Calculated properties

GaFeMnCr in F-43m by DFT (r2SCAN) => magnetic moment per atom 0.01 μ_B/atom
TmNiGa in Pnma by DFT (r2SCAN) => Ni-site V_zz 4.15 ×10²¹ V/m², η_Q(Ni) 0.48, Ni quadrupolar coupling constant C_Q (absolute value) 16.3 MHz, highest ν_NQR(Ni) 8.44 MHz, Ga-site V_zz 6.13 ×10²¹ V/m², η_Q(Ga) 0.07
TiCsPS5 in P-1 by r2SCAN+rVV10 => Cs 5p orbital occupancy per atom 6.0, occupied Cs 5p band center relative to the valence band maximum -7.25 eV, Ti 3d orbital occupancy per atom 2.6, occupied Ti 3d band center relative to the valence band maximum -2.35 eV, P 3p orbital occupancy per atom 2.8, S 3p orbital occupancy per atom 4.6
BaRh2GeAs in I4mm by DFT (r2SCAN) => Ba-site V_zz -9.81 ×10²¹ V/m², η_Q(Ba) 0.00, Ba quadrupolar coupling constant C_Q (absolute value) 56.0 MHz, highest ν_NQR(Ba) 28.0 MHz, Rh-site V_zz 0.99 ×10²¹ V/m², η_Q(Rh) 0.38